Simulation summary

amorphous SiO2 with 4.1 OH/nm², RuO4 adsorbed on a full inhibitor layer of 1,2,4-triazole (bound by triazole + OH* → C2H2N3* + H2O; 3.4 per nm²), less one molecule per cell,, in-plane cell area 1.45 nm²
functional: transition-state theory on HSE06-D3(BJ)//r²SCAN+rVV10
remark: not checked against measurements; one patch of a glass that a learned potential made; the slab has a lower form; with estimated vibrations
kB T² d ln k_des/dT for molecular desorption at 250 °C: 0.43 eV
log10(k_des/s⁻¹) for molecular desorption at 150 °C: 10.2
log10(k_des/s⁻¹) for molecular desorption at 250 °C: 11.2
log10(k_des/s⁻¹) for molecular desorption at 350 °C: 11.9